First-principles data

| Formula | Space group | Case | Method | Remark | Vacancy-induced change in total magnetic moment [μB] |
|---|---|---|---|---|---|
| CaPtSi | P2₁/c | neutral calcium vacancy | DFT (r2SCAN) | - | 0.00 |
| Sr₃Ga₃N₅ | C2/c | neutral nitrogen vacancy | DFT (r2SCAN) | unsure | 0.00 |
| Ag₂SiSe₃ | Cmc2₁ | neutral silver vacancy | DFT (r2SCAN) | - | 0.00 |
| Y₆Co₂Ga | Immm | neutral yttrium vacancy | DFT (r2SCAN) | - | 0.39 |
| SrAuSn3 | I4mm | neutral Sn vacancy | DFT (r2SCAN) | - | 0.00 |
| Fe₄Ni₃ | P-1 | neutral nickel vacancy | DFT (r2SCAN) | - | -0.30 |
| As₄Se₄ | P2₁/c | neutral selenium vacancy | r2SCAN+rVV10 | - | 0.00 |
| BaGe4O9 | C2 | neutral O vacancy | hybrid DFT (HSE06) | - | 0.00 |
| O'3-NaNiO₂ | - | neutral sodium vacancy | r2SCAN+U | - | 1 |
| SrPd₂Ga₂ | P4/nmm | neutral strontium vacancy | DFT (r2SCAN) | - | 0.00 |
| Y₄AgS₂ | Cmcm | neutral yttrium vacancy | DFT (r2SCAN) | - | 0.00 |
| Hf5Rh2In4 | Pbam | neutral Hf vacancy | DFT (r2SCAN) | - | 0.00 |
| wurtzite-stannite Cu2ZnGeS4 | Pmn21 | neutral Cu vacancy | DFT (r2SCAN) | - | 0.00 |
| Eu₄In₂N | I4₁/amd | neutral nitrogen vacancy | DFT (r2SCAN) | - | 2.18 |
| Hf₇NbN₈ | Fm-3m | neutral nitrogen vacancy | DFT (r2SCAN) | - | 0.00 |
| LiNi₃AlO₅ | C2/m | neutral oxygen vacancy | r2SCAN+U | - | 0.00 |
| kesterite Cu₂ZnSnSe₄ | I-4 | neutral copper vacancy | DFT (r2SCAN) | - | 0.00 |
| KCuPdSe₅ | P2₁/m | neutral copper vacancy | DFT (r2SCAN) | - | 0.00 |
| D03 FeCo₃ | - | neutral cobalt vacancy | DFT (r2SCAN) | - | -1.94 |
| layered perovskite Li₂SrTa₂O₇ | I4/mmm | neutral oxygen vacancy | DFT (r2SCAN) | - | 0.00 |
| RbNb4O6 | P4/mmm | neutral O vacancy | DFT (r2SCAN) | - | 0.63 |
| Sr₅Nb₄O₁₅ | P-3c1 | neutral oxygen vacancy | hybrid DFT (HSE06) | - | 0.00 |
| Bi₂MgMnO₆ | R3 | neutral oxygen vacancy | r2SCAN+U | - | 0.00 |
| Hf₂GaN | P6₃/mmc | neutral nitrogen vacancy | DFT (r2SCAN) | - | 0.00 |
| LiHf₂N₃ | Immm | neutral nitrogen vacancy | DFT (r2SCAN) | - | 0.00 |
| ThGeO4 | I41/amd | neutral O vacancy | hybrid DFT (HSE06) | - | 0.00 |
| Sr2FeAlO6 | Fm-3m | neutral Al vacancy | DFT (r2SCAN) | - | 0.89 |
| LaAg4Zn2 | I4/mmm | neutral La vacancy | DFT (r2SCAN) | - | 0.00 |
| AgHgGaS3 | Cm | neutral Ag vacancy | DFT (r2SCAN) | - | 0.00 |
| La₃Pd₃Cu₂ | Cmcm | neutral palladium vacancy | DFT (r2SCAN) | - | 0.00 |
| BiMn₇O₁₂ | Im-3 | neutral oxygen vacancy | DFT (r2SCAN) | - | 2 |
| BaSc2Si3O10 | P21/m | neutral O vacancy | DFT (r2SCAN) | - | 0.00 |